DFT results

At the detailed balance with unit sticking on RPBE//rev-vdW-DF2 level, CH₃NCH₂ adsorbed on tetragonal MoSi₂(110) with mixed Mo/Si termination (remark: the same calculation in rev-vdW-DF2 missed its lab check on binding energies) shows a base-10 logarithm of the desorption rate constant in s⁻¹ at 200 °C of 8.0, a base-10 logarithm of the desorption rate constant in s⁻¹ at 300 °C of 9.8 and a base-10 logarithm of the desorption rate constant in s⁻¹ at 400 °C of 11.0.
At the detailed balance with unit sticking on optB88-vdW//rev-vdW-DF2 level, O₂ adsorbed on the Ru (10-15) facet (remark: the same calculation in rev-vdW-DF2 missed its lab check on binding energies; some starts fell apart, so it may be short-lived) shows a base-10 logarithm of the desorption rate constant in s⁻¹ at 200 °C of -13.8, a base-10 logarithm of the desorption rate constant in s⁻¹ at 300 °C of -8.6 and a base-10 logarithm of the desorption rate constant in s⁻¹ at 400 °C of -4.9.
At the detailed balance with unit sticking on r2SCAN+rVV10//rev-vdW-DF2 level, Al(CH₃)₂Cl on Al-terminated γ-TiAl(110) (remark: the same calculation in rev-vdW-DF2 missed its lab check on binding energies; the slab's lower magnetic state isn't used) shows a base-10 logarithm of the desorption rate constant in s⁻¹ at 200 °C of 2.8, a base-10 logarithm of the desorption rate constant in s⁻¹ at 300 °C of 5.4 and a base-10 logarithm of the desorption rate constant in s⁻¹ at 400 °C of 7.2.
At the detailed balance with unit sticking on rev-vdW-DF2 level, cyclo[CH₂CH₂CH₂CH₂CHCH]/RuAl(100) adsorption system (Al-terminated surface) (remark: this method missed its lab check on binding energies) shows a base-10 logarithm of the desorption rate constant in s⁻¹ at 200 °C of 8.6, a base-10 logarithm of the desorption rate constant in s⁻¹ at 300 °C of 10.1 and a base-10 logarithm of the desorption rate constant in s⁻¹ at 400 °C of 11.2.